First-principles data

Compound	Space group	Method	Result
La<sub>4</sub>Ni<sub>2</sub>Zn<sub>3</sub>	P2/m	r2SCAN meta-GGA	interband contribution to ε<sub>2</sub> at 3 eV 9.8; interband contribution to ε<sub>2</sub> at 5 eV 6.5
MgZn2-type ThMn<sub>2</sub>	-	r2SCAN meta-GGA	interband contribution to ε<sub>2</sub> at 3 eV 13; interband contribution to ε<sub>2</sub> at 5 eV 7.6
MgAg<sub>2</sub>Zn<sub>3</sub>	C2/m	r2SCAN meta-GGA	interband contribution to ε<sub>2</sub> at 0.5 eV 61; interband contribution to ε<sub>2</sub> at 0.75 eV 49; interband contribution to ε<sub>2</sub> at 1 eV 33; interband contribution to ε<sub>2</sub> at 1.25 eV 29; interband contribution to ε<sub>2</sub> at 1.5 eV 24; interband contribution to ε<sub>2</sub> at 2 eV 18
BaCaPdAg	R3m	r2SCAN meta-GGA	interband contribution to ε<sub>2</sub> at 3 eV 5.7; interband contribution to ε<sub>2</sub> at 5 eV 2.9
LaPdAl<sub>2</sub>Ge	I4mm	r2SCAN meta-GGA	interband contribution to ε<sub>2</sub> at 0.5 eV 29; interband contribution to ε<sub>2</sub> at 0.75 eV 34; interband contribution to ε<sub>2</sub> at 1 eV 30; interband contribution to ε<sub>2</sub> at 1.25 eV 27; interband contribution to ε<sub>2</sub> at 1.5 eV 21; interband contribution to ε<sub>2</sub> at 2 eV 24
Ag3BO3	P63/mmc	r2SCAN+rVV10	interband contribution to ε<sub>2</sub> at 0.5 eV 0.04; interband contribution to ε<sub>2</sub> at 0.75 eV 0.68; interband contribution to ε<sub>2</sub> at 1 eV 1.3; interband contribution to ε<sub>2</sub> at 1.25 eV 1.4; interband contribution to ε<sub>2</sub> at 1.5 eV 1.6; interband contribution to ε<sub>2</sub> at 2 eV 1.5
Ca<sub>2</sub>MgNi<sub>2</sub>	C2/c	r2SCAN meta-GGA	interband contribution to ε<sub>2</sub> at 3 eV 9.5; interband contribution to ε<sub>2</sub> at 5 eV 2.0
CaYNi<sub>2</sub>	Amm2	r2SCAN meta-GGA	interband contribution to ε<sub>2</sub> at 3 eV 12; interband contribution to ε<sub>2</sub> at 5 eV 3.7
Pd2TaGa	P4/mmm	r2SCAN meta-GGA	interband contribution to ε<sub>2</sub> at 0.5 eV 58; interband contribution to ε<sub>2</sub> at 0.75 eV 36; interband contribution to ε<sub>2</sub> at 1 eV 24; interband contribution to ε<sub>2</sub> at 1.25 eV 21; interband contribution to ε<sub>2</sub> at 1.5 eV 16; interband contribution to ε<sub>2</sub> at 2 eV 13
La<sub>2</sub>Pd<sub>5</sub>Zn<sub>2</sub>	P4/mmm	r2SCAN meta-GGA	interband contribution to ε<sub>2</sub> at 3 eV 12; interband contribution to ε<sub>2</sub> at 5 eV 7.9
UHO	F-43m	r2SCAN meta-GGA	interband contribution to ε<sub>2</sub> at 3 eV 2.0; interband contribution to ε<sub>2</sub> at 5 eV 3.5
quadruple perovskite PrMn<sub>7</sub>O<sub>12</sub>	C2/m	r2SCAN+U	interband contribution to ε<sub>2</sub> at 0.5 eV 20; interband contribution to ε<sub>2</sub> at 0.75 eV 15; interband contribution to ε<sub>2</sub> at 1 eV 11; interband contribution to ε<sub>2</sub> at 1.25 eV 6.3; interband contribution to ε<sub>2</sub> at 1.5 eV 3.5; interband contribution to ε<sub>2</sub> at 2 eV 1.8
Sr<sub>3</sub>Ag<sub>2</sub>Ge<sub>3</sub>	Cmcm	r2SCAN meta-GGA	interband contribution to ε<sub>2</sub> at 3 eV 10; interband contribution to ε<sub>2</sub> at 5 eV 5.6
Ni<sub>2</sub>Zn<sub>2</sub>Ga	C2/m	r2SCAN meta-GGA	interband contribution to ε<sub>2</sub> at 3 eV 14; interband contribution to ε<sub>2</sub> at 5 eV 11
TbMgCo<sub>4</sub>	F-43m	r2SCAN meta-GGA	interband contribution to ε<sub>2</sub> at 0.5 eV 56; interband contribution to ε<sub>2</sub> at 0.75 eV 55; interband contribution to ε<sub>2</sub> at 1 eV 53; interband contribution to ε<sub>2</sub> at 1.25 eV 41; interband contribution to ε<sub>2</sub> at 1.5 eV 33; interband contribution to ε<sub>2</sub> at 2 eV 19
Zr<sub>2</sub>SiAs<sub>3</sub>	P-4m2	r2SCAN meta-GGA	interband contribution to ε<sub>2</sub> at 0.5 eV 34; interband contribution to ε<sub>2</sub> at 0.75 eV 26; interband contribution to ε<sub>2</sub> at 1 eV 23; interband contribution to ε<sub>2</sub> at 1.25 eV 20; interband contribution to ε<sub>2</sub> at 1.5 eV 15; interband contribution to ε<sub>2</sub> at 2 eV 18
BaSrCuGe<sub>2</sub>Si	Fmmm	r2SCAN meta-GGA	interband contribution to ε<sub>2</sub> at 0.5 eV 14; interband contribution to ε<sub>2</sub> at 0.75 eV 23; interband contribution to ε<sub>2</sub> at 1 eV 17; interband contribution to ε<sub>2</sub> at 1.25 eV 11; interband contribution to ε<sub>2</sub> at 1.5 eV 13; interband contribution to ε<sub>2</sub> at 2 eV 16
Ag<sub>5</sub>Au<sub>2</sub>Ga<sub>2</sub>	C2/m	r2SCAN meta-GGA	interband contribution to ε<sub>2</sub> at 0.5 eV 90; interband contribution to ε<sub>2</sub> at 0.75 eV 45; interband contribution to ε<sub>2</sub> at 1 eV 33; interband contribution to ε<sub>2</sub> at 1.25 eV 24; interband contribution to ε<sub>2</sub> at 1.5 eV 15; interband contribution to ε<sub>2</sub> at 2 eV 9.9
YTiP	P4/nmm	r2SCAN meta-GGA	interband contribution to ε<sub>2</sub> at 0.5 eV 21; interband contribution to ε<sub>2</sub> at 0.75 eV 29; interband contribution to ε<sub>2</sub> at 1 eV 23; interband contribution to ε<sub>2</sub> at 1.25 eV 21; interband contribution to ε<sub>2</sub> at 1.5 eV 19; interband contribution to ε<sub>2</sub> at 2 eV 13
ScZrGa<sub>2</sub>	Amm2	r2SCAN meta-GGA	interband contribution to ε<sub>2</sub> at 0.5 eV 58; interband contribution to ε<sub>2</sub> at 0.75 eV 32; interband contribution to ε<sub>2</sub> at 1 eV 26; interband contribution to ε<sub>2</sub> at 1.25 eV 19; interband contribution to ε<sub>2</sub> at 1.5 eV 18; interband contribution to ε<sub>2</sub> at 2 eV 14
Pd<sub>6</sub>AuZn<sub>5</sub>	Immm	r2SCAN meta-GGA	interband contribution to ε<sub>2</sub> at 0.5 eV 65; interband contribution to ε<sub>2</sub> at 0.75 eV 21; interband contribution to ε<sub>2</sub> at 1 eV 17; interband contribution to ε<sub>2</sub> at 1.25 eV 16; interband contribution to ε<sub>2</sub> at 1.5 eV 15; interband contribution to ε<sub>2</sub> at 2 eV 13
LaAu<sub>9</sub>Zn<sub>3</sub>	C2/m	r2SCAN meta-GGA	interband contribution to ε<sub>2</sub> at 0.5 eV 113; interband contribution to ε<sub>2</sub> at 0.75 eV 74; interband contribution to ε<sub>2</sub> at 1 eV 47; interband contribution to ε<sub>2</sub> at 1.25 eV 34; interband contribution to ε<sub>2</sub> at 1.5 eV 26; interband contribution to ε<sub>2</sub> at 2 eV 14
La<sub>2</sub>PtZn<sub>2</sub>	C2/m	r2SCAN meta-GGA	interband contribution to ε<sub>2</sub> at 3 eV 6.8; interband contribution to ε<sub>2</sub> at 5 eV 5.2
Pt<sub>4</sub>AuZn<sub>10</sub>	R-3m	r2SCAN meta-GGA	interband contribution to ε<sub>2</sub> at 0.5 eV 54; interband contribution to ε<sub>2</sub> at 0.75 eV 29; interband contribution to ε<sub>2</sub> at 1 eV 36; interband contribution to ε<sub>2</sub> at 1.25 eV 33; interband contribution to ε<sub>2</sub> at 1.5 eV 32; interband contribution to ε<sub>2</sub> at 2 eV 13